crystal	symmetry	case	method	remark	migration barrier in all three dimensions [eV]	maximum saddle-point energy of the dopant-moving jumps, with the lowest dopant–vacancy pair as zero [eV]
OsAl	Pm-3m	Zn migration by the vacancy mechanism, on Os's site, paired with a vacancy of Os	r2SCAN	not checked against measurements; an upper bound; activation energies built on it missed their lab check	3.08	2.11
Re	P63/mmc	K migration by the vacancy mechanism, on Re's site, paired with a vacancy of Re	optB86b-vdW on r2SCAN geometries	not checked against measurements	2.35	2.35